Computed values

We ran rev-vdW-DF2 on HBr on an initially clean (100) surface of TiC (associative (non-dissociative) adsorption at 0.82 nm⁻²) (remark: at best metastable, as a reacted form is lower in r2SCAN+rVV10) and found that its shortest Br(adsorbate)-Ti(surface) bond length is 3.01 Å.